Simulation summary

Q: What does ωB97M-V//ωB97X-D3(BJ) give for the gas-phase reaction HfCpCl3 + SiH3OH → Hf(OSiH3)CpCl2 + HCl (second reactant: a molecular model of a lone silanol, in its smallest model; surface modeled: silica) (remark: not checked against measurements)?
A: The activation enthalpy at 298 K (from separated reactants, singlet path) is 5.6 kJ/mol.

Task: estimate the ωB97M(2)//PBE0-D3(BJ) result for the gas-phase reaction TaH(NMe2)4 → Ta(NMe2)3 + HNMe2 (remark: not checked against measurements; the saddle lies below the separated products).
Answer: activation enthalpy at 298 K (one step) 208.1 kJ/mol

Q: What does ωB97M(2)//PBE0-D3(BJ) give for the gas-phase reaction Ir(acac)3 + H2 → IrH(acac)2 + Hacac (acac: acetylacetonato) (remark: not checked against measurements; oxidative addition wasn't searched)?
A: The activation enthalpy at 298 K (one step, from separated reactants) is 177.3 kJ/mol.

Q: What does PBE0-D3(BJ)//ωB97X-D3(BJ) give for the addition reaction RuOF₄ + HCl → Ru(OH)ClF₄ in the gas phase (remark: not checked against measurements; a structure keeps a stray imaginary mode; spin-contaminated)?
A: The activation enthalpy at 298 K (from separated reactants, singlet path) is 126.5 kJ/mol.

Task: estimate the r²SCAN-D4//ωB97X-D3(BJ) result for the addition reaction MoOF₄ + HI → Mo(OH)F₄I in the gas phase (remark: not checked against measurements).
Answer: activation enthalpy at 298 K (from separated reactants, singlet path) 88.3 kJ/mol

Task: estimate the r²SCAN-D4//ωB97X-D3(BJ) result for the gas-phase protolysis SnCl4 + N2H4 → Sn(NH2NH)Cl3 + HCl (remark: the same calculation in ωB97M-V missed its lab check on activation energies; the saddle lies below the separated products).
Answer: activation enthalpy at 298 K (from separated reactants, singlet path) 32.7 kJ/mol

Q: What does CCSD(T)//PBE0-D3(BJ) give for the gas-phase reaction Pb(OEt)2 → Pb(OH)(OEt) + C2H4 (remark: not checked against measurements)?
A: The activation enthalpy at 298 K (one step) is 252.0 kJ/mol.

Q: What does PBE0-D3(BJ) give for the gas-phase reaction ZnCl(NHiPr) → ZnCl(NH2) + propene (remark: not checked against measurements)?
A: The activation enthalpy at 298 K (one step) is 259.2 kJ/mol and the activation entropy at 298 K and 1 bar (one step) is -2 J/(mol K).

Task: estimate the ωB97M-V//ωB97X-D3(BJ) result for the reaction of TiF₄ with HCOOH to form Ti(HCOO)F₃ and HF in the gas phase (remark: this method missed its lab check on activation energies; the saddle lies below the separated products).
Answer: activation enthalpy at 298 K (from separated reactants, singlet path) 25.1 kJ/mol

Q: What does r²SCAN-D4//ωB97X-D3(BJ) give for the gas-phase reaction Si(CH3)3(NHSi(CH3)3) + SiH(NH2)3 → SiH(CH3)3 + Si(CH3)3(NHSi(NH2)3) (second reactant: a molecular model of a hydride on nitride; surface modeled: silicon nitride) (remark: not checked against measurements)?
A: The activation enthalpy at 298 K (from separated reactants, singlet path) is 127.1 kJ/mol.

Q: What does ωB97M-V//ωB97X-D3(BJ) give for the reaction HfCl₄(g) + SiH₄(g) → Hf(SiH₃)Cl₃(g) + HCl(g) (remark: not checked against measurements)?
A: The activation enthalpy at 298 K (from separated reactants, singlet path) is 203.3 kJ/mol.

Q: What does ωB97M(2)//PBE0-D3(BJ) give for the gas-phase reaction Sn(NEtMe)4 + H2S → Sn(NEtMe)3(SH) + HNEtMe (remark: not checked against measurements; the reactants first form a complex; the barrier from the reactants' complex may be much higher)?
A: The activation enthalpy at 298 K (one step, from separated reactants) is -4.0 kJ/mol.

Q: What does CCSD(T)//ωB97X-D3(BJ) give for the gas-phase addition MoO2Cl2 + H2 → Mo(OH)2Cl2 (remark: not checked against measurements; its basis overbinds saddles with such heavy atoms, so the barrier is probably too low)?
A: The activation enthalpy at 298 K (from separated reactants, singlet path) is 206.4 kJ/mol.

Task: estimate the PBE0-D3(BJ) result for the gas-phase reaction IrF6 + NH3 → IrF5(NH2) + HF (remark: not checked against measurements; the barrier from the reactants' complex may be much higher).
Answer: activation enthalpy at 298 K (one step, from separated reactants) 97.2 kJ/mol and activation entropy at 298 K and 1 bar (one step, from separated reactants) -97 J/(mol K)

Task: estimate the CCSD(T)//PBE0-D3(BJ) result for the gas-phase reaction SiMe2(NMe2)2 + NH3 → SiMe2(NH2)(NMe2) + HNMe2 (remark: not checked against measurements; the barrier from the reactants' complex may be much higher).
Answer: activation enthalpy at 298 K (one step, from separated reactants) 135.2 kJ/mol

Q: What does r²SCAN-D4//PBE0-D3(BJ) give for the gas-phase reaction Al(OMe)3 + NH3 → Al(NH2)(OMe)2 + MeOH (remark: not checked against measurements; the saddle lies below the separated products; the reactants first form a complex; the barrier from the reactants' complex may be much higher)?
A: The activation enthalpy at 298 K (one step, from separated reactants) is -42.5 kJ/mol.